Simulation summary

1. Sc5O2N3 (R-3m): DFT (r2SCAN) mean atomic volume 11.2 Å^3/atom
2. ScBeZnMgNaSe5 (P1): DFT (r2SCAN) enthalpy of formation -1.34 eV/atom
3. Co2GeO6 (P42/mnm): DFT (r2SCAN) enthalpy of formation -1.30 eV/atom
4. Ga2GeO5 (P-6): DFT (r2SCAN) mean atomic volume 13.2 Å^3/atom
5. WSr3O6 (R-3): a fit to the RPA's screening (on r2SCAN's bands) screening wavenumber 1.35 Å⁻¹
6. W2TiO6 (P21/c): DFT (r2SCAN) ρ 8.64 g/cm³, energy relative to competing phases 30 meV per atom, E_coh 6.67 eV/atom, electronic DOS g(E_F) 0.19 per eV per atom
7. RbScHf3N5 (R3m): DFT (r2SCAN) bulk modulus B 170 GPa
8. ordered LiSr0.75Ca0.25Ga0.75Al0.25N2 (P-1): DFT (r2SCAN) enthalpy of formation -0.85 eV/atom